DFT results

amorphous InGaZnO4 (cooled at 270 K/ps), In atom (bonded to 6 O; 2.08 Å from the defect) at an O vacancy holding one H (charge +1; as H on metal; the missing O was bonded to 1 In, 1 Ga and 2 Zn; nearest metals Ga at 1.9 Å, Zn at 2.0 Å, In at 2.1 Å, Zn at 2.6 Å and Ga at 3.5 Å) by r²SCAN (remark: not checked against measurements; a learned potential made the glass; without the cell's charged background, about 0.2 eV higher per unit of positive charge; with the core hole its sign may differ) => In 1s binding energy shift in the initial-state approximation, relative to the In mean in the pristine film 0.27 eV, defect-induced initial-state shift in the In 1s binding energy of the same atom 0.34 eV